DFT results

- WAl5 (P6322), O interstitial adjacent to a W vacancy defect (O_i–Vac_W): LAK + defect scattering theory (remark: not checked against measurements; only the initial slope, as a whole at.% may add far less) Δρ0,avg/c in the dilute limit 116 μΩ cm per at.%
- LuSi (Cmcm), interstitial O next to a vacancy of Lu: PBEsol + defect scattering theory (remark: not checked against measurements; probably only metastable against splitting into two defects) Δρ0,avg/c in the dilute limit 66.3 μΩ cm per at.%
- Al3Pd2 (P-3m1), N interstitial (N_i), forcing a single Pd atom off its regular site: r2SCAN + defect scattering theory (remark: not checked against measurements; less reliable, as a host atom has left its site) Δρ0,avg/c in the dilute limit 33.8 μΩ cm per at.%, Δρ0,a/c in the dilute limit 28.0 μΩ cm per at.%, specific residual resistivity along the c axis (dilute limit) 45.3 μΩ cm per at.%
- Nb (Im-3m), O interstitial adjacent to the vacancy (O_i–Vac_Nb): LAK + defect scattering theory Δρ0/c in the dilute limit 8.31 μΩ cm per at.%
- TiSi2 (Fddd), off-center S on Ti's site, with a the shortest axis and c the longest: RPBE + defect scattering theory (remark: not checked against measurements; only metastable, as the same atoms are lower as a pair) Δρ0,avg/c in the dilute limit 26.9 μΩ cm per at.%
- AlRu (Pm-3m), P on Al's site near Al on Ru's site: r2SCAN + defect scattering theory (remark: not checked against measurements) Δρ0/c in the dilute limit 9.43 μΩ cm per at.%